DFT results

formula & space group & functional & V/N [Å³ per atom] \\
\hline
Mn₅As₂F₃₀ & No. 2 & r²SCAN+U & 12.1 \\
TiBeK₂O₄ & No. 20 & DFT-r2SCAN & 14.2 \\
SnMn₂Ba₂As₄ & No. 115 & r²SCAN+rVV10 & 25.8 \\
Co₃Mn₅Si₂ & No. 109 & r²SCAN+rVV10 & 11.9 \\
NiCaK₂F₆ & No. 225 & DFT-r2SCAN & 14.8 \\
ordered Ba₀.₅Ca₀.₅PO₃ & No. 149 & r²SCAN+rVV10 & 15.9 \\
β-hafnium nitride chloride & - & r²SCAN+rVV10 & 16.9 \\
LaSbSe & P4/nmm & r²SCAN+rVV10 & 27.9 \\
ZnCdBa & No. 194 & DFT-r2SCAN & 31.1 \\
NiFeGaO4 & Imma & DFT-PBE & 10.4 \\
Ni₂MnHf & No. 225 & DFT-r2SCAN & 14.1 \\
HgLa₂F₈ & No. 71 & DFT-r2SCAN & 13.1 \\
TlTaO4 & I41/a & HSE06+D3 & 11.8 \\
ZrSrBaO₄ & No. 12 & DFT-r2SCAN & 16.2 \\
AuCs₄I₃ & No. 221 & r²SCAN+rVV10 & 54.4 \\
NaInBr2 & Cmcm & r²SCAN+rVV10 & 28.9 \\
Hg₂LiCsS₃ & No. 160 & r²SCAN+rVV10 & 25.8 \\
CdY₂O₄ & No. 227 & r²SCAN+U & 15.4 \\
CuLiF₄ & No. 140 & DFT-r2SCAN & 10.4 \\
PtPb2 & I4/mcm & r²SCAN+rVV10 & 23.4 \\
Co₃CuS₄ & No. 121 & DFT-r2SCAN & 17.4 \\
TiRbSe₂ & No. 15 & DFT-r2SCAN & 33.0 \\
Ni₁₆Y₆Si₇ & No. 225 & DFT-r2SCAN & 13.8 \\
NaCdSbS3 & C2/c & DFT-r2SCAN & 23.6 \\